- cleavage of iodine from surface-bound SiFI3, with SiFI2 and I both staying adsorbed, on NiSi2(111) terminated by silicon: optB88-vdW//rev-vdW-DF2 (remark: not checked against measurements) reaction energy (each species adsorbed separately) -1.15 eV
- process NbS(g) + e⁻ → Nb(g) + S⁺(g) + 2e⁻: r²SCAN-D4//ωB97X-D3(BJ) (remark: not checked against measurements) thermochemical threshold energy at 0 K 15.76 eV
- ZrO2 [Pca2_1], titanium at the zirconium position (TiZr): DD-RSH-CAM (remark: this method missed its lab check) lowest stable charge -2 e
- amorphous Si3N4 with 4.3 NH2 and 4.3 NH per nm², pyridine adsorbed, 1.16 nm² cell: r²SCAN+rVV10 (remark: not checked against measurements; one patch of a glass that a learned potential made; the slab has a lower form) molecular adsorption energy (negative if bound) -0.68 eV
- (2×1)-reconstructed Ge(100) surface with each dimer atom capped by a single H, etch step (*Ge)2(*GeH)GeH + HF(g) + HF(g) → (*Ge)2(*GeH)GeF + HF(g) + H2(g) (HF replacing H, with a second HF as the proton's relay), 1.28 nm² cell: transition-state theory on rev-vdW-DF2//r²SCAN+rVV10 (remark: r2SCAN+rVV10 missed its lab check on barriers) log10 of the rate constant of crossing the barrier in s⁻¹ (from the adsorbed state, 25 °C) -1.5, log10 of the rate constant of crossing the barrier in s⁻¹ (from the adsorbed state, 250 °C) 4.5, log10 of the rate constant of crossing the barrier in s⁻¹ (from the adsorbed state, 600 °C) 7.7
- gas-phase reaction In(mmp) → In + mmp, mmp: 1-methoxy-2-methyl-2-propoxo: r²SCAN-D4//PBE0-D3(BJ) (remark: not checked against measurements; spin-orbit coupling is treated only roughly) bond dissociation enthalpy at 298 K 346.8 kJ/mol
- Ta at the coincidence interface of Ru(0001) with Ta-terminated WC-type TaN(0001), one solute atom per 1.01 nm², matched at 16:13 surface cells, rotated by 13.9°, TaN strained by 2.2% and 2.2%: r2SCAN (remark: not checked against measurements; an idealized interface, with no sites tried inside the TaN; the host has moments that may be an artifact; the conductor would break within itself first) free-surface segregation energy from a substitutional site in bulk Ru (negative if bound) (solute on the TaN fracture surface) 1.72 eV
- an isolated pair of neutral Y and Bi atoms, lowest electronic state found, head-on collision, by centre-of-mass energy: scalar-relativistic MP2 (remark: not checked against measurements) distance of closest approach (at 300 eV) 0.999 Å, distance of closest approach (at 1000 eV) 0.742 Å, distance of closest approach (at 3000 eV) 0.538 Å